DFT results

| compound | method | remark | surface-diffusion hop rate per path, lowest-barrier direction, 25 °C [s⁻¹] | surface-diffusion hop rate per path, lowest-barrier direction, 100 °C [s⁻¹] | surface-diffusion hop rate per path, lowest-barrier direction, 250 °C [s⁻¹] | surface-diffusion hop rate per path, lowest-barrier direction, 400 °C [s⁻¹] |
|---|---|---|---|---|---|---|
| isolated Zn adatom on Al(111) | transition-state theory on r2SCAN+rVV10 | this method missed its lab check on barriers; only a scale, as the barrier is under 3 kT | 1.4e+11 | 2.2e+11 | 3.9e+11 | 5.3e+11 |